DFT results

Crystal, System, Method, Remark, Binding energy (positive if bound) relative to interstitial F 7.0 Å into the amorphous InGaZnO4 (Fermi level at the VBM of amorphous InGaZnO4) [eV], Binding energy (positive if bound) relative to interstitial F 7.0 Å into the amorphous InGaZnO4 (Fermi level at mid-gap of amorphous InGaZnO4) [eV], Binding energy (positive if bound) relative to interstitial F 7.0 Å into the amorphous InGaZnO4 (Fermi level at the CBM of amorphous InGaZnO4) [eV]
O vacancy with added F near the amorphous SiO2/amorphous InGaZnO4 interface (model 2), at a depth of 1.3 Å in amorphous InGaZnO4 from interface 2, DFT (r2SCAN), one site in one model; a lower structure may be missing; not checked against measurements, 1.28, 1.83, 1.83